Simulation summary

Task: estimate the r2SCAN ΔSCF on r2SCAN+rVV10 geometries result for a surface Mo atom (bonded to O and 10 Mo, and to N of the adsorbate; 1.1 Å below the adsorbate-free surface's top heavy atom; one of 2 alike) beside intact adsorbed Zr(NMe2)4 on Mo(110), with half a layer of O in threefold hollows (2×1) (coverage 0.89 per nm²) (remark: its lab check passed, but had no case like this; partly dissociated, with a bond stretched by over 18%).
Answer: core-level Mo 3d5/2 binding energy (from the Fermi level, calibrated to one measured line) 228.19 eV, core-level Mo 3d5/2 binding-energy shift (relative to the substrate's own line) 0.29 eV, initial-state part of the Mo 3d5/2 shift (relative to the substrate's own line) 0.41 eV and final-state (screening) part of the Mo 3d5/2 shift (relative to the substrate's own line) -0.12 eV